Computed values

- Ba3BN3 (P4/mmm): r²SCAN magnetic moment 0.0 μB per atom
- CPb2Th2 (P-3m1): r²SCAN theoretical energy gap 0.0 eV
- KErTe2 (R-3m): HSE06 (remark: 4f levels left out) theoretical E_g^dir 3.08 eV
- Al5GeKSr (P4/nmm), (001) surface: r2SCAN+rVV10 surface energy γ 0.2 J/m²
- InAs on Ga2AsSb (ε = +1.5%) with cation-first stacking: HSE06 with PBE spin-orbit shift and PBE potential alignment (remark: positive if it keeps its carrier in the second material) valence band discontinuity 0.358 eV, CBM offset -0.353 eV
- Al2CdSe6Si (C2): r2SCAN+rVV10 theoretical E_g^dir 2.57 eV
- LiCe2N3 (Immm): HSE06 theoretical energy gap 2.0 eV
- AlSb on In2PAs at −0.5% strain, cation first: PBEsol absolute strain in the barrier layer 3.34 %
- AuPt4SrY4 (Cmcm), (010) surface: r2SCAN+rVV10 surface energy γ 0.5 J/m²
- HfO2: polar orthorhombic HfO2 with 1 C, 1 Ti and 1 H added, and 1 Hf removed, in charge state +1, structure 538b18: our DFT code (PBEsol) energy relative to the starting structure -2.08 eV
- SnS doped to 10^19.42 atoms/cm³ with sodium and to 10^20.7 atoms/cm³ with lead (grown at 200 °C, anion share 1): VASP (PBEsol) (remark: an upper limit) log10 of the compensating charge concentration in cm⁻³ 12
- 400 °C-annealed SnS with a SnSe content of 10% and sodium doping of 10^18.55 cm⁻³ (growth conditions: 400 °C, anion share 1, 10^−1.5 bar hydrogen): our DFT code (r2SCAN) (remark: hydrogen from H2 or its compound with the anion, whichever gives it the lower chemical potential) log10 of the p-type carrier density in 1/cm³ 19.79, log₁₀ of the solute saturation concentration in cm⁻³ 20.30, supersaturation Δμ -0.351 eV
- t-barium tin tetrafluoride: r2SCAN+rVV10 theoretical E_g^dir 3.93 eV
- Na5(N3)Cl4 (C2/m): r²SCAN formation energy -1.4 eV/atom
- ErPS (Pnma): r²SCAN area-averaged γ of the equilibrium crystal shape (ECS) 0.74 J/m², Wulff area fraction of the main facet family 39 %, flatness of the Wulff polyhedron 1.35, crystal elongation from the Wulff construction 1.38, ECS sphericity 0.84, energy of formation for a particle 5 nanometres in size -1.673 eV/atom
- γ-SnF2 (P41212): r²SCAN highest hole effective mass in any crystal direction 1.98 mₑ, separation ΔE between the top valence band and the next lower band at the hole band edge 1.03 eV, smallest vertical gap to the next band up among states near the conduction band edge 0.00 eV, minimum VB1–VB2 splitting over states near the VBM 0.50 eV, splitting between the spin-up and spin-down conduction band minima 0.00 eV, absolute VBM offset between spin channels 0.00 eV
- h⁺ in MgO at −2% and −1% strain: our DFT code (PBEsol with a tuned U) E_ST 0.185 eV, migration barrier 0.362 eV
- CaNiSi2 (Cmcm), (100) surface, without spin polarization: r²SCAN surface energy γ 1.2 J/m²
- GdNi3 (R-3m), (11-20) surface: learned potential, on a structure that it relaxed and DFT didn't hydrogen adatom adsorption energy E_ad predicted by an ML potential on its own relaxed structure -0.91 eV, nitrogen adatom adsorption energy E_ad predicted by an ML potential on its own relaxed structure -0.84 eV, E_ads(H) − E_ads(N) (MLIP relaxation and energies) -0.08 eV
- Cl6CuRhTl2 (R3): r²SCAN magnetic moment 0.0 μB per atom
- Os2AuAl3 (P4/mmm): r²SCAN magnetic moment 0.0 μB per atom
- La2C2Cl (C2/c): r2SCAN+rVV10 magnetic moment 0.0 μB per atom
- C8Pb2Zr9 (R-3m): r2SCAN+rVV10 formation energy -0.9 eV/atom
- lithium hexafluoroplumbate(IV) (R-3): r2SCAN+rVV10 highest hole effective mass in any crystal direction 12.7 mₑ, separation ΔE between the top valence band and the next lower band at the hole band edge 0.19 eV, smallest vertical gap to the next band up among states near the conduction band edge 5.00 eV, minimum VB1–VB2 splitting over states near the VBM 0.02 eV